Calculated properties

Calculations on trimethylaluminum (TMA) adsorbed on clean MgO(100) (molecularly adsorbed at 0.71 per nm²) with RPBE-D3//r2SCAN+rVV10 (remark: not checked against measurements; counts from the monomer, though the vapour can be largely dimers) yield a ΔE_ads (negative means binding) of -1.97 eV. With ωB97M-V//ωB97X-D3(BJ), we obtain for the reaction TaOF2(g) + e⁻ → TaF2⁺(g) + O⁻(g) + e⁻ (remark: not checked against measurements) a thermodynamic threshold energy at 0 K of 14.46 eV. With HSE, we obtain for an N dangling bond (backed by two Ga and one Al) near the interface of Al2O3 on Al0.25Ga0.75N(0001) (1.3 Å into the Al0.25Ga0.75N from interface 2, the N face, (000-1), of Al0.25Ga0.75N against Al2O3) (remark: one site in one model; this method failed its lab check on Si and SiC) a trap energy E_T − E_v in Al0.25Ga0.75N band-edge reference, vertical transition 0 → -1 of 2.41 eV, an E(q = -1, geometry of q = 0) − E(q = -1, relaxed geometry) of 0.85 eV, a trap energy E_T − E_v in Al0.25Ga0.75N band-edge reference, vertical transition -1 → 0 of 0.78 eV, an E(q = 0, geometry of q = -1) − E(q = 0, relaxed geometry) of 0.78 eV and a total mass-weighted displacement, 0/-1 of 1.7 amu^½ Å. With LAK ΔSCF on r2SCAN geometries, we obtain for an O atom (of a hydroxyl; neighbours Ga at 1.86 Å (which has 4 O), Ga at 1.96 Å (5 O); H at 0.989 Å; 0.99 Å from the defect) at interstitial H (charge -1; as a hydroxyl; nearest metals Ga at 2.4 Å, Ga at 2.4 Å, Ga at 2.4 Å, Ga at 2.5 Å and Ga at 2.8 Å) in amorphous indium gallium zinc oxide with an atomic ratio of In:Ga:Zn = 1:4:1 (remark: a learned potential made the glass; it may ionize in a larger cell; metals trap two of the electrons, and in HSE06 such forms are almost never as stable as charge +1; without the cell's charged background, about 0.2 eV higher per unit of positive charge) an O 1s BE shift vs. mean O BE of the defect-free film of 1.43 eV. Calculations on the reaction Zn(PMe3)* + PMe3(g) → Zn(PMe3)2* at a top Zn atom (originally bonded to 4 Cl) on δ-phase ZnCl2(100) (periodic surface cell, 1.82 nm² in area) with RPBE//r2SCAN+rVV10 (remark: not checked against measurements; a state may be metastable) yield a reaction energy of ligand uptake of 0.38 eV. With LAK on r2SCAN geometries, we obtain for an O atom (bonded to 1 In and 3 Zn; 2.95 Å from the defect) at an O vacancy (charge 0; the missing O was bonded to 1 In and 3 Zn; nearest metals In at 1.7 Å, Zn at 1.7 Å, Zn at 1.7 Å, Zn at 2.6 Å and Zn at 3.3 Å) in amorphous InZnO_x (In/Zn = 1/1) (remark: such values missed their lab check; a learned potential made the glass; the sign means little, as η is near 1) an electric quadrupole coupling constant C_Q of the O-17 nucleus of 2.90 MHz. With RPBE//rev-vdW-DF2, we obtain for breakdown of CH3C(CH2)O already adsorbed on copper (111) into CH3CO* and CH2* an energy barrier for the surface reaction from the adsorbed initial state of 1.61 eV. With scalar-relativistic ωB97M-V, we obtain for a single gas-phase pair of neutral K and Cu atoms (lowest-energy electronic solution found, vs. two non-interacting atoms) (remark: not checked against measurements) an interaction energy at a separation of 1.1 Å of 46.41 eV, an interaction energy at a separation of 1.2 Å of 29.78 eV, an interaction energy at a separation of 1.3 Å of 19.01 eV, an interaction energy at a separation of 1.4 Å of 12.10 eV, an interaction energy at a separation of 1.5 Å of 7.677 eV and an interaction energy at a separation of 1.6 Å of 4.834 eV. With scalar-relativistic r2SCAN, we obtain for a single gas-phase pair of neutral Cu and Tc atoms (lowest electronic state found, head-on collision, vs. center-of-mass energy) (remark: not checked against measurements) an apsis of the collision at 1000 eV of 0.606 Å and an apsis of the collision at 3000 eV of 0.4309 Å. Calculations on Al4Ca (I4/mmm) (geometry optimized at the r²SCAN level) with LAK + Boltzmann transport with a constant relaxation time (remark: the same calculation in r2SCAN missed its lab check on Hall coefficients for a constant mean free path; the mean Hall coefficient's sign depends on the scattering that is assumed; so anisotropic that a polycrystal's value can lie far from the mean) yield a low-field Hall coefficient R_0 for H ∥ a at T = 295 K of 3.02 ×10⁻¹⁰ m³/C, an ordinary Hall coefficient R_0 in the low-field limit (T = 295 K, H ∥ c, negative for electrons) of 0.966 ×10⁻¹⁰ m³/C and an ordinary Hall effect (OHE) coefficient averaged over orientations at 295 K (weak field, negative for electrons) of 2.33 ×10⁻¹⁰ m³/C. Calculations on an O atom (bonded to 2 Ga and 1 Zn at 1.87 to 1.96 Å) in amorphous InGaZnO4 of low density (5.24 g/cm³) (defect-free, quenched sample 2) with r2SCAN with semicore states (remark: such values missed their lab check; a learned potential made the glass) yield an electric quadrupole coupling constant C_Q of the O-17 nucleus of 4.56 MHz. Calculations on the complex formed by a substitutional Ge atom and a Cr interstitial in diamond cubic silicon (charge +1, spin 5/2, about C2v symmetry, nucleus: Si with 3 Si at 2.33 to 2.41 Å, 1 Ge at 2.46 Å and 1 Cr at 2.49 Å, 2.49 Å from the atom with the most spin, mean of 2 alike) with r2SCAN on HSE06 geometries yield an atomic spin population (Voronoi partitioning) of 0.104 electrons.